Within DFT (LDA), monoclinic Ta$_{2}$V$_{3}$C$_{4}$ [C2/m] is found to have a magnetic moment of 0.0 μB/atom.
HoPd₃S₄ [Pm3̄n] was studied in DFT (r2SCAN) (remark: 4f moments left out), where its magnetic moment equals 0.0 μB/atom.
Within r2SCAN+rVV10, monoclinic AgZn$_{2}$O(BO$_{3}$) [P2$_{1}$/c] is found to have a magnetic moment of 0.0 μB/atom.
Within DFT (r2SCAN), tetragonal RuIr$_{8}$ [I4/mmm] is found to have a magnetic moment of 0.0 μB/atom.